H-precovered InN(0001), reaction site excepted, reaction B(C2H5)3(g) + NH2* → NH(B(C2H5)2)* + C2H6(g) (exchange with a surface group; the two bonds swap partners) at a surface In atom, 75% H coverage of the top-layer atoms, H bonded to a neighbouring In, lateral cell area 1.30 nm² by transition-state theory on HSE06-D3(BJ)//r2SCAN+rVV10 (remark: not checked against measurements; the surface rearranged as it relaxed) → base-10 logarithm of the rate constant (s⁻¹) at 400 °C, with an intermediate as the initial state 3.1, base-10 logarithm of the rate constant (s⁻¹) at 550 °C, with an intermediate as the initial state 4.9, base-10 logarithm of the rate constant (s⁻¹) at 700 °C, with an intermediate as the initial state 6.2
cubic zinc-blende ZnO with Si substituted on 2.08% of the cation sites and 2.08% of the cation sites left vacant for charge compensation, stress-free, Zn<sub>46</sub>SiO<sub>48</sub> SQS supercell, one configuration by r²SCAN (remark: not checked against measurements) → unit-cell edge length a 4.547 Å
CH3 adsorbed on Mo(321) precovered with 2.4 (Cp) per nm², 1.67 nm² cell by rev-vdW-DF2 (remark: the layer has a lower arrangement that the search missed) → d(C_ads–Mo_surf), shortest 2.29 Å, maximum C–H bond distance in the adsorbate 1.12 Å
HfO<sub>2</sub> in the antipolar Pbca structure, dual-substituted on the cation sublattice with 3.12% Si and 3.12% Ti, stress-free, Hf<sub>30</sub>SiTiO<sub>64</sub> SQS supercell, one configuration by GGA-PBEsol (remark: not checked against measurements) → energy difference from the polar Pca2_1 phase, E − E(Pca2_1) -3.3 meV per formula unit
cubic Mo<sub>3</sub>Si (trimolybdenum silicide) (Pm-3n), unsupported 0.92-nm-thick nanosheet with (100) faces, made, 7-atomic-layer film, mixed Mo–Si termination at each surface by RPBE on rescaled r2SCAN geometries (remark: this method missed its lab check on elements' work functions) → work function 4.45 eV
initially bare Cu<sub>2</sub>O(111), after replacing 2.4 O per nm² by 2 Cl each, reaction O(surface) + 2 HCl(g) → 2 Cl(surface) + H2O(g), 1.24 nm² surface cell by r2SCAN+rVV10 (remark: not checked against measurements; a rebuilt layer, which a real surface needn't reach) → average reaction energy from zero to this coverage -2.74 eV, mean reaction energy between 0.8 nm⁻² and this coverage -2.50 eV
Pmc21 MgZnO<sub>2</sub> doped with 2.6×10^21 cm^-3 Nb on Zn sites (12.5% substitution), chemically ordered alloy, supercell of neutral dopants, lattice constants from undoped r2SCAN, m dopant site, SOC not included by TASK on r2SCAN geometries (remark: not checked against measurements; the host is distorted throughout the cell; another form is close in energy, and other methods may prefer it) → calculated mean energy of the lowest majority-spin impurity band in the gap above the valence band edge 2.96 eV, calculated lower band edge of the lowest impurity band in the majority-spin channel inside the gap, above the valence-band top 2.54 eV, calculated upper edge of the lowest majority-spin in-gap impurity band above the VBM 3.13 eV, occupancy of the lowest majority-spin impurity band in the band gap 100 %, localization on Nb of the lowest majority-spin impurity band in the gap 5 %, share on Nb's neighbours of the lowest majority-spin impurity band in the gap 2 %
bare ZrN(100), ordered monolayer of the amine C6H7N (R-NH2 → RNH2*, R = phenyl), 3.82 molecules per nm², 2 per cell by rev-vdW-DF2 → mean molecule–substrate bond count 1.5 per molecule, average adsorbate–substrate bond length d(N–Zr) 2.48 Å, C(molecule)–Zr(surface) bond length 3.04 Å
amorphous phase of In-Ga-Zn-O with 4:1:1 cation stoichiometry, O atom (bonded to 3 In; to 4 In without the defect; 2.93 Å from the defect) at an O vacancy with one H 3.2 Å away (charge -1; as H on metal; the missing O was bonded to 2 In, 1 Ga and 1 Zn; the metals nearest to the vacant site are Ga at 1.5 Å, In at 1.9 Å, In at 2.1 Å, Ga at 3.7 Å and In at 3.8 Å) by r²SCAN (remark: such values missed their lab check; a learned potential made the glass; it may ionize in a larger cell; metals trap two of the electrons, and in HSE06 such forms are almost never as stable as charge +1; includes a lasting rearrangement of the glass) → ¹⁷O NMR quadrupolar coupling parameter C_Q 2.74 MHz, asymmetry η<sub>Q</sub> of the quadrupole coupling tensor 0.67
amorphous phase of In-Ga-Zn-O with 2:1:3 cation stoichiometry, O atom (bonded to 1 In, 1 Ga and 2 Zn; 3.22 Å from the defect) at interstitial H (charge +1; as a hydroxyl; nearest metals Zn at 2.4 Å, Zn at 2.5 Å, In at 2.5 Å, Ga at 2.7 Å and In at 2.7 Å) by r²SCAN (remark: such values missed their lab check; a learned potential made the glass; includes a lasting rearrangement of the glass) → ¹⁷O NMR quadrupolar coupling parameter C_Q -2.69 MHz, asymmetry η<sub>Q</sub> of the quadrupole coupling tensor 0.32
amorphous In-Zn oxide (In:Zn = 1:2), O atom (neighbours Zn at 1.92 Å (which has 3 O), Zn at 1.96 Å (4 O), Zn at 2.03 Å (4 O), Zn at 2.06 Å (5 O); 2.75 Å from the defect) at an O vacancy (charge +2; the missing O was bonded to 1 In and 3 Zn; nearest metals In at 2.3 Å, Zn at 2.4 Å, Zn at 2.5 Å, Zn at 2.7 Å and Zn at 3.3 Å), 1 eV broadening, energy scale calibrated to ZnO's measured peak by r2SCAN with half a core hole (remark: such values missed their lab check; a learned potential made the glass) → E<sub>onset</sub> (O K-edge, σ = 0.25 Mb) 531.89 eV, center of gravity of the O K-edge absorption from 528 to 548 eV 538.75 eV, O K-edge XANES peak energy (peak 1 of 3) 534.0 eV, energy of the 2nd of 3 peaks in the O K-edge XANES 536.9 eV, photon energy at the 3rd of 3 O K-edge absorption maxima 540.3 eV
hexagonal gallium(III) nitride, gallium-site ruthenium (RuGa), charge state 0, total spin 1/2, point group approx. Cs by r2SCAN on HSE06 geometries → summed spin population Σρ(Ga) 0.08 electrons, summed spin population Σρ(N) 0.26 electrons, summed spin population Σρ(Ru) 0.66 electrons
a-InGaZnO<sub>4</sub>, O atom (bonded to 2 In and 1 Zn; 2.89 Å from the defect) at an O vacancy with one H 3.5 Å away (charge -1; as H on metal; the missing O was bonded to 3 In and 1 Ga; the metals nearest to the vacant site are In at 1.6 Å, In at 1.8 Å, In at 2.2 Å, Zn at 3.5 Å and Ga at 3.6 Å) by r²SCAN (remark: such values missed their lab check; a learned potential made the glass; metals trap two of the electrons, and in HSE06 such forms are almost never as stable as charge +1) → ¹⁷O NMR quadrupolar coupling parameter C_Q 5.07 MHz, asymmetry η<sub>Q</sub> of the quadrupole coupling tensor 0.56
isolated Pt adatom at a close-packed step edge of Nb(110) by transition-state theory on RPBE with PBEsol's prefactor (remark: the same calculation in r2SCAN+rVV10 missed its lab check on barriers; the slab's magnetism may be an artefact) → ledge-diffusion hop rate per path along the step bottom at 25 °C 5200 s⁻¹, ledge-diffusion hop rate per path along the step bottom at 100 °C 270000 s⁻¹, ledge-diffusion hop rate per path along the step bottom at 250 °C 2.4e+07 s⁻¹, ledge-diffusion hop rate per path along the step bottom at 400 °C 2.8e+08 s⁻¹
α-cristobalite SiO<sub>2</sub>(101) slab with 4.9 single Si–OH groups per square nanometer of surface, reaction O-H* + SiMe2Cl2 → O-SiMe2Cl* + HCl (first ligand exchange), 1.63 nm² supercell by r2SCAN+rVV10 (remark: not checked against measurements) → ΔE<sub>ads</sub> of the pre-reaction complex (negative when bound) -0.54 eV, net energy change from isolated reactants to isolated products -0.35 eV, reaction energy from separated reactants to separated products at the most favorable site found -0.50 eV, energy of reaction with all products still adsorbed, relative to the isolated reactants -0.59 eV, volatile by-product desorption energy 0.24 eV
gas-phase reaction Mo(N(CH3)2)4 + cyclo[NHSiH2NHSiH2] → Mo(NHSiH2NHSiH2N(CH3)2)(N(CH3)2)3, second reactant: a molecular model of a silazane ring of two Si; surface modeled: silicon nitride by ωB97M-V//ωB97X-D3(BJ) (remark: not checked against measurements; a structure keeps a stray imaginary mode) → molar reaction enthalpy Δ<sub>r</sub>H at T = 298 K -100.1 kJ mol⁻¹, free enthalpy of reaction Δ<sub>r</sub>G at 100 °C and 1 bar -39.2 kJ mol⁻¹, free enthalpy of reaction Δ<sub>r</sub>G at 200 °C and 1 bar -21.8 kJ mol⁻¹, free enthalpy of reaction Δ<sub>r</sub>G at 300 °C and 1 bar -4.4 kJ mol⁻¹, free enthalpy of reaction Δ<sub>r</sub>G at 400 °C and 1 bar 13.1 kJ mol⁻¹
the reaction C2H6* → 2 CH3* on Si-terminated Mo5Si3(110) by optB88-vdW//rev-vdW-DF2 (remark: not checked against measurements) → reaction energy at infinite separation of the adsorbed species -0.18 eV
H/GaAs(110) with 3.0 H atoms nm⁻² adsorbed on the originally clean surface, 1.35 nm² surface cell by HSE06//r2SCAN+rVV10 (remark: r2SCAN+rVV10 missed its lab check on level shifts) → change in the vacuum level from the unmodified surface, with potentials aligned deep in the slab -0.07 eV
tetragonal (P42/nmc) Hf0.5Zr0.5O2 with Ca on 3.12% of the cation sites, compensating vacancies on 1.56% of the O sites and uncompensated vacancies on 1.56% of the O sites, stress-free, one quasi-random Zr16Hf15CaO62 cell by r²SCAN (remark: not checked against measurements) → average high-frequency dielectric constant ε<sub>∞</sub> 5.04
B4 zinc(II) oxide, indium–hydrogen defect pair (In<sub>Zn</sub>–H<sub>i</sub>), net spin moment: 1 μB for charge +1, 0 μB for charge 0, metastable defect configuration for charge 0 by r2SCAN + one-dimensional multiphonon theory with HSE06 coupling (remark: one charge is never the lowest (negative U); the pair isn't bound at some charges; one charge would lose its carrier to a band; other routes probably dominate; such values missed their lab check badly, and real capture can be far faster) → hole-capture cross section of the 0 charge state at 300 K, direct multiphonon process 2.6e-19 cm²
single Ag atom adsorbed on the bare (-111) surface of monoclinic ZrO<sub>2</sub> by r2SCAN+rVV10 → adatom–O bond length (shortest) at the lowest-barrier diffusion transition state 2.38 Å, height h at the TS of the most favorable hop, above the top atom of the clean surface 1.73 Å, q<sub>Bader</sub>(TS), lowest-barrier hop 0.01 e, unsigned Hirshfeld spin moment of the adatom in the transition state for the easiest hop 0.72 Bohr magnetons
bare Co(0001) surface, ordered monolayer of the sulfonic acid C6H6O3S (R-SO3H → RSO3* + ½ H2, R = phenyl), surface density 3.81 molecules per nm², 2 in each cell by r2SCAN+rVV10 on rev-vdW-DF2 geometries (remark: not checked against measurements) → monolayer formation energy per molecule from the uncoated substrate and the vapor (negative values favorable) -1.83 eV, surface work function prior to functionalisation 5.11 eV
amorphous Ga-Zn oxide (Ga:Zn = 1:2), O atom (bonded to 1 Ga and 3 Zn; to 1 Ga and 2 Zn without the defect; 3.34 Å from the defect) at an O vacancy (charge 0; the missing O was bonded to 1 Ga and 3 Zn; nearest metals Zn at 1.7 Å, Zn at 1.8 Å, Zn at 1.9 Å, Ga at 3.0 Å and Zn at 3.2 Å) by LAK on r2SCAN geometries (remark: such values missed their lab check; a learned potential made the glass; includes a lasting rearrangement of the glass) → ¹⁷O NMR quadrupolar coupling parameter C_Q -3.10 MHz
the reaction CH3CH(CH3)OH* → CH3C(CH3)OH* + H* on Ru(0001) precovered with 2.9 PF3 per nm², 1.02 nm² cell by harmonic transition-state theory on r2SCAN+rVV10//rev-vdW-DF2 (remark: the same calculation in rev-vdW-DF2 missed its lab check on clean surfaces' barriers; may be too fast, as any rise to the separated fragments isn't counted) → log10 of the rate constant of the forward reaction in s⁻¹ at 200 °C 5.3, log10 of the rate constant of the forward reaction in s⁻¹ at 300 °C 6.5, log10 of the rate constant of the forward reaction in s⁻¹ at 400 °C 7.4
initially bare W(110), after adding 7.1 Cl per nm², one impact of a neutral 25 eV Ar atom, incident along the normal, aimed at a point 0.1 Å from the highest atom, which is Cl, on a line that passes 0.08 Å from Cl 1.9 Å above the top and 1.30 Å from W 0.1 Å below the top, slab at 0 K by RPBE on r2SCAN geometries (remark: not checked against measurements; one trajectory, not a mean; too near zero to tell its sign) → E<sub>final</sub> − E<sub>initial</sub> (relaxed slab + outgoing species at rest vs. untouched slab + free projectile) 0.03 eV
VCl<sub>4</sub> + Al(N(CH<sub>3</sub>)<sub>2</sub>)3 → V(N(CH<sub>3</sub>)<sub>2</sub>)Cl<sub>3</sub> + Al(N(CH<sub>3</sub>)<sub>2</sub>)2Cl (ligand exchange, gas phase) by collision theory for hard spheres 5 Å across (remark: not checked against measurements; no saddle was found, and the real rate may be far lower; the pair may be trapped as a complex) → upper bound on log10(k<sub>∞</sub>/cm³ molecule⁻¹ s⁻¹) at 100 °C -9.6, upper bound on log10(k<sub>∞</sub>/cm³ molecule⁻¹ s⁻¹) at 200 °C -9.6, upper bound on log10(k<sub>∞</sub>/cm³ molecule⁻¹ s⁻¹) at 300 °C -9.5, upper bound on log10(k<sub>∞</sub>/cm³ molecule⁻¹ s⁻¹) at 400 °C -9.5
an extra Mn atom in amorphous HfO2, charge +2, Fermi level at mid-gap, mean over cells' lowest sites by DD-PBE0 on r2SCAN geometries (remark: not checked against measurements; a learned potential made the glass; the glass settled further in some cells) → incorporation energy relative to an isolated Mn atom -3.90 eV
diamond cubic silicon, platinum–lithium defect pair (Pt<sub>Si</sub>–Li<sub>i</sub>), charge 0, spin 1/2, about C1 symmetry, nucleus: Pt with 4 Si at 2.34 to 2.36 Å and 1 Li at 2.50 Å, part of the defect and with the most spin by PBEsol on HSE06 geometries (remark: the ground state is unsure) → N↑ − N↓ in the atom's Voronoi cell 0.177 electrons
adsorbed palladium cluster of 6 atoms on clean NiAl(110), most stable of the structures adsorbed flat by r2SCAN+rVV10 → smallest Pd-Pd separation within the cluster 2.73 Å, shortest bond length to surface Al 2.39 Å, Q<sub>Bader</sub> of the cluster -4.00 e, total Hirshfeld spin moment of the cluster 0.0 Bohr magnetons, cluster adhesion energy referenced to the unrelaxed gas-phase cluster in its supported shape (positive means bound) 17.09 eV
m-hafnium dioxide, fluorine–indium defect pair (FO–InHf), 3-fold Hf-coordinated O site, mean distance 2.08 Å, total magnetic moment 1 μB for q = +1 and 0 μB for q = 0 by HISS (remark: such values missed their lab check) → vertical photoluminescence energy for electron capture at charge +1 4.27 eV
amorphous Ga-Zn oxide (Ga:Zn = 1:5), O atom (bonded to 1 Ga and 3 Zn at 1.87 to 2.15 Å), defect-free, quenched sample 6 by HSE06 on r2SCAN geometries (remark: such values missed their lab check; a learned potential made the glass) → ¹⁷O NMR quadrupolar coupling parameter C_Q 2.03 MHz
the reaction Al(C2H5)Br* → AlBr* + C2H5* on Al-terminated D023-ZrAl3(110) by r2SCAN+rVV10//rev-vdW-DF2 (remark: the same calculation in rev-vdW-DF2 missed its lab check) → transition-state energy relative to the adsorbed reactant 0.40 eV